SnSiO$_4$ (100) surface (No. 113), 8.9 Å thick | rigid-ion Morse (force field) | E$_{surf}$ 1.5 J m-2
Al$_3$PAs$_2$ (No. 156), neutral P monovacancy ($\mathrm{V_{P}}$), relative to the pure elements, supercell of 54 atoms | PET-OMat-S (machine-learned potential) | formation enthalpy 4.0 eV
Sr$_2$FeH$_6$ (111) surface (No. 225), 8.6 Å thick | TPSS (remark: doubtful: it includes the strain energy of another functional's geometry) | E$_{surf}$ 0.5 J m-2
Fe$_{12}$Pt$_2$SiGe (No. 139) | DFT (PBE) | electronic DOS in a window of about ±0.4 eV centered on the Fermi energy 0.854 states/eV per atom | spin polarization near E$_F$ -32.06 % | highest spin moment of any atom 2.671 μ_B | E$_{mix}$ (ref. Fe$_6$PtGe and Fe$_6$PtSi, both P4/mmm) 0.919 meV per atom
Y$_4$Pt$_4$SnGe$_3$ (No. 215) | MACE-MPA-0 (machine-learned potential) | E$_f$ -0.9 eV atom⁻¹
VB (No. 225) | DFT (LDA) | cell length a 4.209 Å | density ρ 5.502 g cm⁻³ | average nearest-neighbor distance ⟨d$_{NN}$⟩ 2.104 Å | average distance from V to its 6 nearest neighbors 2.104 Å [measured: VB (CrB type, Cmcm): density 5.44 g/cm³ (pycnometry)]
Ge$_4$H, nanosheet | DFT (PBEsol) | CBM depth below vacuum 4.3 eV
chalcopyrite AgAlTe$_2$ (110) surface, 13.2 Å thick | PBEsol+D3(BJ) | CBM depth below vacuum 3.8 eV